Ba<sub>2</sub>Bi<sub>2</sub>O<sub>5</sub> (space group P2<sub>1</sub>/c, No. 14), calcium at the bismuth position (Ca<sub>Bi</sub>); the study of a defect (r2SCAN, against HSE06's band edges); defect's formation energy in mid-gap, under the growth that favours it: 0.84 eV
CdOY<sub>3</sub> (space group Pm-3m, No. 221), (100)-oriented surface; r2SCAN+rVV10; surface energy: 1.3 J/m²
Zr3SiO8 (space group I-42m), (103) surface; r2SCAN+rVV10; surface energy: 1.8 J/m²
Cd<sub>24</sub>CuHg<sub>7</sub>Se<sub>32</sub> (space group P-43m, No. 215); r2SCAN+rVV10; magnetic moment: 0.0 μB per atom